Computed values

Task: estimate the r²SCAN result for polar orthorhombic (space group No. 29) ZrO₂ co-substituted with Y (12.5% of cation sites) and Ti (6.25% of cation sites) plus compensating O-site vacancies (3.12% of O sites) (stress-free, one quasi-random Zr26Y4Ti2O62 cell, single domain, axis 1 the long one and 3 along the polarization as counted from fluorite) (remark: not checked against measurements; the polar phase is strongly distorted).
Answer: piezoelectric coefficient d33 -0.6 pm/V, piezoelectric coefficient d31 -1.3 pm/V, piezoelectric coefficient d32 -1.0 pm/V, piezoelectric coefficient d15 -0.1 pm/V, piezoelectric coefficient d24 12.2 pm/V and piezoelectric strain coefficient d33,f of a laterally clamped film, along c -1.33 pm/V